According to r2SCAN+rVV10 on rescaled rev-vdW-DF2 geometries, the Ru(10-10) slab with a single Cu-for-Ru substitution at 3.0 Å depth (remark: the same calculation in rev-vdW-DF2 missed its lab check on pure metals) has an E_f(Cu_Ru) with respect to solid Cu and Ru of 0.98 eV and an E_seg (vs. equivalent site 4.6 Å deep, negative when this site is preferred) of 0.13 eV. According to r2SCAN+rVV10 on rescaled rev-vdW-DF2 geometries, P_Ti defect at a depth of 4.2 Å in Si-terminated C49-TiSi2(021) (axes a < c < b, P relaxes off the site) (remark: the same calculation in rev-vdW-DF2 missed its lab check on pure metals; the real surface would probably be partly covered by its own adatoms) has a substitution energy E_sub with PH3 gas minus 3/2 H2 as the P reservoir and solid Ti as the Ti reservoir of 4.34 eV. At the r2SCAN+rVV10 on rescaled rev-vdW-DF2 geometries level, a single Sb-for-Al substitution 4.2 Å under the mixed Al–Ni termination of NiAl(110) (remark: the same calculation in rev-vdW-DF2 missed its lab check on pure metals) shows a substitution energy E_sub with SbH3 gas minus 3/2 H2 as the Sb reservoir and solid Al as the Al reservoir of 0.82 eV. At the BEEF-vdW on rescaled rev-vdW-DF2 geometries level, indium incorporated at one lattice site of the aluminum plane that terminates the (001) surface of theta-phase CuAl2 (remark: the same calculation in rev-vdW-DF2 missed its lab check on pure metals) shows a substitution energy E_sub with InH3 gas minus 3/2 H2 as the In reservoir and solid Al as the Al reservoir of -2.16 eV and an E_seg (vs. equivalent site 4.7 Å deep, negative when this site is preferred) of -0.88 eV. According to r2SCAN+rVV10 on rescaled rev-vdW-DF2 geometries, W in place of one Mo atom 2.1 Å below the Mo(110) surface (remark: the same calculation in rev-vdW-DF2 missed its lab check on pure metals) has an E_f(W_Mo) with respect to solid W and Mo of 0.01 eV and an E_seg (vs. equivalent site 4.4 Å deep, negative when this site is preferred) of 0.01 eV. According to rev-vdW-DF2, Ru in place of one Ti atom 2.2 Å below the Ti(0001) surface (remark: this method missed its lab check on pure metals; magnetic, but relaxed without spin; run without spin, though it may be magnetic; a whole plane shifted sideways, so it may depend on the slab's size) has an E_f(Ru_Ti) with respect to solid Ru and Ti of -0.58 eV and an E_seg (vs. equivalent site 4.5 Å deep, negative when this site is preferred) of 0.00 eV. According to RPBE on rescaled rev-vdW-DF2 geometries, a single Cu-for-Ti substitution 1.3 Å under the Al-terminated (110) face of γ-phase TiAl (orientation given in four-atom-cell notation) (remark: the same calculation in rev-vdW-DF2 missed its lab check on pure metals) has an E_f(Cu_Ti) with respect to solid Cu and Ti of 0.52 eV and an E_seg (vs. equivalent site 4.2 Å deep, negative when this site is preferred) of 0.03 eV. According to RPBE on rescaled rev-vdW-DF2 geometries, Mo_Ir in the outermost atomic layer of Ir(111) (remark: the same calculation in rev-vdW-DF2 missed its lab check on pure metals) has an E_f(Mo_Ir) with respect to solid Mo and Ir of -0.77 eV and an E_seg (vs. equivalent site 4.4 Å deep, negative when this site is preferred) of 0.46 eV. At the RPBE on r2SCAN geometries level, substitutional Cu on the Zr site in amorphous Ru50Zr50 (site-averaged) (remark: not checked against measurements; a learned potential made the glass; only 1 site gave a value) shows a site-substitution energy against elemental bulk Cu and Zr of 1.65 eV. At the RPBE on r2SCAN geometries level, substitutional Mg on the Ta site in amorphous Ta50N32O18 (site-averaged) (remark: not checked against measurements; a learned potential made the glass) shows a site-substitution energy against elemental bulk Mg and Ta of 0.21 eV. According to RPBE on rescaled rev-vdW-DF2 geometries, substitutional W at a top-layer Al site of the Al/Rh-terminated RhAl(110) surface (remark: the same calculation in rev-vdW-DF2 missed its lab check on pure metals) has an E_f(W_Al) with respect to solid W and Al of 2.95 eV and an E_seg (vs. equivalent site 4.3 Å deep, negative when this site is preferred) of -0.29 eV. According to RPBE on r2SCAN geometries, substitutional Al on the Ta site in amorphous Ru37Ta37N26 (site-averaged) (remark: not checked against measurements; a learned potential made the glass; only 2 sites gave a value) has a site-substitution energy against elemental bulk Al and Ta of 0.79 eV. According to BEEF-vdW on rescaled rev-vdW-DF2 geometries, the W(110) slab with a single Mn-for-W substitution at 4.4 Å depth (remark: the same calculation in rev-vdW-DF2 missed its lab check on pure metals) has a substitutional formation energy referenced to a free Mn atom and solid W of -2.77 eV. At the RPBE on rescaled rev-vdW-DF2 geometries level, Br in place of one W atom 3.1 Å below the Si-terminated tetragonal WSi2(112) surface (Br relaxes off the site) (remark: the same calculation in rev-vdW-DF2 missed its lab check on pure metals; metastable, as a structure with a displaced host atom lies over 1 eV lower) shows a formation energy of substitutional Br on the W site relative to HBr(g) − 1/2 H2(g) and W(s) of 6.16 eV. According to RPBE on rescaled rev-vdW-DF2 geometries, Ta in place of one Si atom 4.2 Å below the Ru/Si-terminated CsCl-type RuSi(110) surface (remark: the same calculation in rev-vdW-DF2 missed its lab check on pure metals) has an E_f(Ta_Si) with respect to solid Ta and Si of 0.45 eV. At the r2SCAN+rVV10 on rescaled rev-vdW-DF2 geometries level, Ni replacing one Rh atom at a depth of 3.3 Å in Si-terminated RhSi(011) (MnP structure) (lattice parameters b < a < c) (remark: the same calculation in rev-vdW-DF2 missed its lab check on pure metals) shows an energy change on replacing one Rh with Ni (solid Rh and ferromagnetic solid Ni reservoirs) of 0.71 eV.